At the PBE0-D3(BJ)//ωB97X-D3(BJ) level, the gas-phase ion-pair formation e⁻ + Sb(vinyl)3 → Sb(vinyl)2⁺ + C2H3⁻ + e⁻ (remark: not checked against measurements) shows an E_th (thermochemical, 0 K) of 9.27 eV. At the PBEsol at r2SCAN's lattice level, the B interstitial (B_i) in monoclinic HfO2 (charge +1, C1 symmetry) shows an average distance between the defect B atom and 2 neighboring O atoms of 1.420 Å. According to HSE06 ΔSCF on r2SCAN geometries, the H interstitial (H_i) in beta-Si3N4 in P6_3/m (charge -1, atom: N with 3 Si at 1.68 to 1.74 Å, 2.1 Å from the defect) (remark: such values missed their lab check) has a N 1s XPS chemical shift vs. the equivalent site in the defect-free crystal of -1.24 eV and a N 1s BE shift referenced to the mean over N sites in the pristine host of -1.13 eV. At the rev-vdW-DF2 level, the dissociation of Ta(NH3)Br* into Ta(NH2)Br* and H* on N-terminated ε-TaN(10-11) (remark: this method puts whole depositions too far uphill) shows a surface reaction energy ΔE, each adsorbate in its own cell of -1.55 eV. At the a collision-limit estimate on PBE0-D3(BJ) level, the gas-phase reaction GaEt → Ga + Et (remark: not checked against measurements) shows an upper-bound log10 k(p→∞) at 200 °C, with k in s⁻¹ of -8.6, an upper-bound log10 k(p→∞) at 300 °C, with k in s⁻¹ of -4.2 and an upper-bound log10 k(p→∞) at 400 °C, with k in s⁻¹ of -1.1. According to rev-vdW-DF2//r2SCAN+rVV10, the etch step (*Si)3SiH + HF(g) → (*Si)3SiF + H2(g) (HF replacing H) on Si(111) whose top-layer Si atoms each carry one H (1.15 nm² cell) (remark: not checked against measurements) has a pre-reaction adsorption energy, negative for a bound state of -0.13 eV, an energy change of reaction, separated reactants to products after desorption of -0.98 eV, a reaction energy to the adsorbed products, referenced to the separated reactants, excluding desorption of -1.03 eV and a ΔE_des of the gaseous product of 0.05 eV. According to r2SCAN, substitutional Nb on the Ru sublattice at an anti-phase boundary on (112) in RuAl in Pm-3m (with a shift of 1/2[11-1], after sliding sideways from the ideal structure) has a Bader charge on Nb at the site closest to the fault plane of 0.83 e, a nearest-neighbor distance of Nb on the site nearest the fault plane of 2.491 Å, a niobium Bader net charge away from the fault (bulk-like site) of 0.80 e, a Nb nearest-neighbour distance far from the fault plane of 2.737 Å and a relaxation volume Ω_rel in the bulk-like region distant from the fault of 7.2 Å^3. According to RPBE, the Σ3 (771)/(113)[1-10] asymmetric tilt grain boundary in fcc Ag (remark: not checked against measurements) has a work of separation of the interface of 1.13 J m-2. According to HISS, V_Si near SiO2/4H-SiC on the polar (0001) and (000-1) faces (3.2 Å into the 4H-SiC from interface 1, the Si face, (0001), of 4H-SiC against SiO2, at a site bonded to 4 C) (remark: one site in one model; the same calculation in HSE06 missed its lab check) has a -1/-2 CTL referenced to the 4H-SiC VBM of 2.62 eV and a -2/-3 CTL referenced to the 4H-SiC VBM of 3.11 eV. According to r2SCAN, a Ga atom (neighbours O at 1.85, 1.88, 1.92, 1.92 and 2.09 Å; nearest metal Ga at 2.88 Å; 4.54 Å from the defect) at an O vacancy (charge +1; the missing O was bonded to 2 Ga; nearest metals Ga at 1.7 Å, Ga at 1.9 Å, Ga at 3.0 Å, Ga at 3.5 Å and Ga at 3.6 Å) in Ga2O3 with an amorphous structure (remark: not checked against measurements; a learned potential made the glass; this method's Ga and In couplings were 30 to 70% too small in two measured radicals; the isotropic part lacks core polarization; this form is never the stable one in HSE06) has an a_iso for ⁶⁹Ga of 21.8 MHz, a smallest-magnitude ⁶⁹Ga A-tensor principal value of 20.6 MHz, an intermediate-magnitude principal component of the gallium-69 hyperfine interaction of 20.9 MHz and a ⁶⁹Ga hyperfine tensor eigenvalue of greatest magnitude of 24.0 MHz. According to PBE0-D3(BJ), gaseous Co(acac)3 (acac: acetylacetonate) has a bond length between the central Co atom and the ligand O atom of 1.875 Å, an IAO atomic charge at the Co centre of 1.35 e and a Q_Bader(Co), central atom of 1.58 e. According to LDA on rescaled PBEsol geometries, the (221) surface of TiN in Fm-3m (unreconstructed, vicinal to N-ended (111), lowest-energy edge termination in PBEsol at midway chemical potentials, whose least coordinated atom is N with 3 neighbours, with 0.67 fewer N atoms per period than the crystal and its terraces would have) (remark: not checked against measurements) has an electron work function of 5.16 eV. Measurements on TiN (Fm-3m) find a work function of 3.74 eV. According to HSE06, tetragonal (P42/nmc) HfO2 with Al on 6.25% of the cation sites and V on 6.25% of the cation sites (stress-free, one quasi-random Hf28Al2V2O64 cell) (remark: not checked against measurements; the tetragonal cell is distorted, and is tetragonal only on average) has a calculated VBM–CBM gap (counting any defect levels) of 4.16 eV. At the ωB97M-V//ωB97X-D3(BJ) level, the neutral loss of MoCl4 from rearranged gaseous MoHCl4⁺ yielding H⁺ (remark: not checked against measurements) shows an energy change on dissociation at 0 K of 6.62 eV. At the PBEsol + SOC + Landauer transport level, the asymmetric 61.9° grain boundary (1 -5 5)/(-7 -1 1) (Σ17) in fcc Au (remark: the same calculation in r2SCAN missed its lab check) shows an ASR (area-specific resistance) of 0.220 fΩ m², a mean electron reflection probability for incidence from the (1 -5 5) grain of 17.1 %, a mean electron reflection probability for incidence from the (-7 -1 1) grain of 15.5 % and a Landauer–Büttiker conductance per unit area of 0.7387 ×10¹⁵ S/m². At the LC-ωPBE-D3(BJ)/SMD//B3LYP-D4 with no outer waters and a literature proton hydration energy level, the deprotonation of [Ce(C6H5O2)(H2O)7]²⁺ in water to give [Ce(C6H4O2)(H2O)7]⁺ and H⁺ (ligand, in any protonation state: catecholate) (remark: the same calculation in ωB97M-V/SMD missed its lab check; the method's mean absolute error on like measurements is 4.1 log units) shows an acid ionization constant (pK_a) at 25 °C of 9.0.